Simulation summary

crystal & space group & system & theory & remark & result \\
\hline
AgBSi & No. 194 & at a pressure of 5 GPa & r²SCAN & - & mean density of states in a window of roughly ±0.2 eV centred on E$_F$ 0.138 states/eV per atom \\
CaMnSb$_2$ & No. 139 & at a pressure of 8 GPa & rev-vdW-DF2+U & - & max. atomic spin moment m$_s$ 4.217 μB \\
Cd$_3$Br$_4$Cl$_2$ & No. 2 & -2.4% biaxial strain parallel to (100) & r2SCAN+D3(BJ) & - & unit cell dimension a 6.704 angstrom; unit-cell edge length b 6.655 angstrom; lattice parameter c 6.661 angstrom; mass per unit volume 4.987 g/cm3; avg. NN distance r$_{NN}$ 2.692 angstrom; shortest center-to-vertex distance in the Br coordination polyhedron 2.753 angstrom \\
PbGe$_7$ & No. 25 & - & GFN1-xTB (tight binding) & - & Debye temperature derived from elastic moduli 242.6 K \\
Hf$_2$CoNi$_3$Si$_4$ & No. 21 & -3% axial strain in the [100] direction & GGA-PBEsol & - & net magnetic moment μ 0.05 μ_B/atom \\
NiPt & Pm-3m & on the lattice of NiHg & GGA-PBEsol & doubtful & mean Fermi velocity ⟨v$_F$⟩ 2.313 10⁵ m/s \\
CuPt-ordered InP$_{0.5}$As$_{0.5}$ & No. 160 & +2% biaxial strain parallel to (0001) & GFN1-xTB (tight binding) & without LO-TO splitting & highest-frequency Γ mode without LO–TO splitting 318 1/cm \\
GeSi2O6 & C222 & - & GGA-PBE & - & unit cell dimension a 5.168 angstrom; unit-cell edge length b 9.104 angstrom; lattice parameter c 5.698 angstrom; mass per unit volume 2.785 g/cm3; avg. NN distance r$_{NN}$ 1.637 angstrom; shortest center-to-vertex distance in the O coordination polyhedron 1.621 angstrom \\
Nb$_6$FeCo$_6$Zn$_{16}$ & No. 225 & - & GGA-PBE & - & max. atomic spin moment m$_s$ 2.250 μB \\
WMoGe2Si2 & Amm2 & - & GGA-PBEsol & doubtful: it includes the strain energy of another functional's geometry & ΔH$_f$ -0.30 eV per atom \\
Sr$_2$ScNbO$_6$ & No. 87 & +3% uniaxial deformation along [100], cell otherwise fixed & LAK & doubtful & harmonic mean of the directional hole effective masses 2.010 m_0 \\
BiAsSe2Te & - & sheet, +2% biaxial strain in its plane & HSE03 & - & theoretical lowest direct band-gap energy E$_{dir}$ 1.414 eV \\
Al$_2$CS & No. 160 & -1.2% biaxial strain parallel to (0001) & GGA-PBEsol & - & harmonic mean of the directional hole effective masses 0.502 m_0; total energy per atom referenced to zero strain 3.919 meV atom⁻¹; avg. in-plane stress (+ = tension) -3.453 GPa \\
InAlNSb & Pmm2 & - & PET-OMat-S (machine-learned potential) & doubtful: it relaxed to a cell whose proportions differ from the given one's by over 8% & mean atomic volume 21.6 Å³ per atom \\
BiSbSe3 & Cc & - & GGA-PBEsol & - & mean atomic volume 26.9 Å³ per atom \\
MgFeO$_2$ & No. 166 & -1.6% biaxial strain parallel to (0001) & GGA-PBEsol & - & strain along the (0001) plane normal 1.234 % \\
CoZnO2 & P1 & on the lattice of MnZnO2 & GGA-PBE & - & net magnetic moment μ 0.00 μ_B/atom \\
InFePI & No. 99 & - & SCAN & - & net magnetic moment μ 0.57 μ_B/atom \\
Al3P2As & Cm & - & GGA-PBEsol & - & mass per unit volume 2.841 g/cm3; avg. NN distance r$_{NN}$ 2.381 angstrom; unit cell dimension a 6.781 angstrom; unit-cell edge length b 11.74 angstrom; lattice parameter c 6.781 angstrom; lattice angle β of the conventional cell 109.5 deg \\
PtIrNi2Si4 & Pm & - & MACE-MPA-0 (machine-learned potential) & - & ΔH$_f$ -0.60 eV per atom \\
Fe$_2$Pt$_3$ & No. 166 & -1.5% biaxial strain parallel to (0001) & LDA & - & net magnetic moment μ 1.17 μ_B/atom \\
K$_2$NiCl$_4$ & No. 123 & - & PET-OMat-S+D3(BJ) (machine-learned potential) & - & lowest q = 0 optical phonon frequency ν$_{opt}$ (minus sign if imaginary) 98.98 1/cm \\
ordered Si$_{0.5}$Ge$_{0.5}$ & No. 44 & - & GGA-PBE & - & unit cell dimension a 3.962 angstrom; unit-cell edge length b 3.966 angstrom; lattice parameter c 27.93 angstrom; mass per unit volume 3.811 g/cm3; avg. NN distance r$_{NN}$ 2.408 angstrom \\
Ba3ZrTi2O9 & Cmmm & +1.6% uniaxial strain along [100], other dimensions held & PW91 & doubtful: the result may have an error that comes from the set-up or the analysis & electron effective mass m* 0.67 m_0 \\